Calculated properties

According to r2SCAN, a neutral Zn vacancy in Au3Zn (Cmce) (Zn-rich) has an E$_f$ of 0.8 eV.
According to r²SCAN with HSE06 band edges, a vacancy on the oxygen sublattice in Ba$_8$Al$_{10}$O$_5$(BO$_3$)$_{12}$ (P$\bar{1}$, no. 2) (on the 2i (0.32, 0.29, 0.09) site) has a ZPL for capture of a valence-band hole (initial charge state +1) of 3.18 eV, a relaxation energy E$_{rel}$ (hole capture, initial charge +1) of 2.68 eV, a mean energy of the phonons coupled to hole capture by a centre of charge +1 of 73 meV, a lower limit on the Huang–Rhys factor for hole capture by a center of charge +1 of 36.8 and a classical activation barrier to radiationless hole capture at a centre of charge +1 of 0.02 eV.
At the r2SCAN level, an isolated Pd solute atom in L12 ScAl$_3$ (remark: it replaces Al; with a chemical potential of -0.33 eV for the replaced atom) shows a ΔH$_{sol}$ (elemental solute reference) of -1.55 eV.
According to HSE06, a random alloy of W0.381Mo0.619S2 (P63/mmc) has a calculated electronic band gap E$_g$ with SOC included of 1.45 eV, a calculated minimum of E$_c$(k) − E$_v$(k) over the k-points evaluated of 2.17 eV, a calculated band-gap bowing of 0.19 eV and a bowing parameter b (with SOC) of 0.31 eV.
At the r2SCAN level, a (10$\bar{1}$0)-oriented surface of NiGe (P6$_3$/mmc, no. 194) (top layer Ge, then 2 Ni) shows a half the trace of the surface stress tensor (tensile positive) of -1.0 N/m.
According to r²SCAN with HSE06 band edges, a lithium dopant on a magnesium site in MgGe$_2$O$_5$ (P$\bar{1}$, no. 2) (remark: further charges may be stable) has a (0/-1) CTL above the VBM of 1.42 eV and a (0/-1) CTL below the CBM of 3.24 eV.
At the r²SCAN+rVV10 with HSE06 band edges level, a selenium-on-tin antisite in SnSiSe$_3$ (P2$_1$/c, no. 14) (remark: further charges may be stable) shows a zero-phonon line for electron capture in charge state +2 of 1.97 eV, a lattice relaxation energy for electron capture by the +2 charge state of 0.37 eV, a mean phonon energy ħω for electron capture at q = +2 of 22 meV, a classical NMP barrier (e⁻ capture, initial charge state +2) of 1.75 eV, a luminescence peak if a centre of charge +2 captures an electron radiatively of 1.60 eV and an emission FWHM at room temperature for electron capture in charge state +2 of 0.33 eV.
According to r2SCAN, a (110)-oriented surface of YCu$_4$Al$_8$ (I4/mmm, no. 139) (top layer half a plane of YCu$_2$, then 2 Al) has an outward displacement of the outermost Y atoms relative to the slab centre of -0.17 Å and an outward displacement of the outermost Cu atoms relative to the slab centre of -0.32 Å.
At the r²SCAN with HSE06 band edges level, a zirconium-on-potassium antisite in K$_2$ZrGe$_2$O$_7$ (C2/c, no. 15) (under the most favorable growth conditions for the defect) shows a ΔH$_f$ (E$_F$ = E$_{VBM}$ + E$_g$/2) of 2.90 eV.
According to r2SCAN, the (110) surface of CuCr2O4 (I41/amd) (ending in Cu over 2 O, from the bulk band edges) has an E$_{vac}$ − E$_{VBM}$ of 4.7 eV.
At the DD-RSH-CAM level, a vacancy on the phosphorus sublattice in Sr$_3$ScP$_3$ (P2$_1$/c, no. 14) (Wyckoff position 4e at (0.38, 0.08, 0.66)) shows a (+3/+2) CTL above the VBM of 0.30 eV, a (+3/+2) CTL below the CBM of 2.38 eV, a (+2/+1) CTL above the VBM of 1.23 eV, a (+2/+1) CTL below the CBM of 1.45 eV, a (+1/0) CTL above the VBM of 2.34 eV and a (+1/0) CTL below the CBM of 0.34 eV.
According to r²SCAN with HSE06 band edges, a fluorine dopant on a tellurium site in Cu$_2$CdGeTeS$_3$ (Cm, no. 8) (under the most favorable growth conditions for the defect) has a ΔH$_f$ (E$_F$ = E$_{VBM}$ + E$_g$/2) of 1.04 eV.